Computed values

When the gas-phase reaction e + SbH2Br → SbHBr + H⁺ + 2e is calculated with CCSD(T)//ωB97X-D3(BJ) (remark: not checked against measurements), the thermochemical threshold at 0 K is 16.28 eV.

When the reaction Y(SiH3)Cl2(g) + e⁻ → YCl2(g) + SiH3⁻(g) is calculated with CCSD(T)//ωB97X-D3(BJ) (remark: not checked against measurements), the thermochemical threshold at 0 K is 1.10 eV.

We ran CCSD(T)//ωB97X-D3(BJ) on the gas-phase dissociative electron attachment e⁻ + RhF(CO)2 → Rh(CO)2 + F⁻ (remark: not checked against measurements) and found that its thermochemical threshold at 0 K is 1.15 eV.

When the reaction Re(OH)3(g) + e⁻ → Re(OH)2⁺(g) + OH⁻(g) + e⁻ is calculated with CCSD(T)//ωB97X-D3(BJ) (remark: not checked against measurements; includes a large, rough spin-orbit shift; a ground state's spin is unsure), the thermochemical threshold at 0 K is 9.86 eV.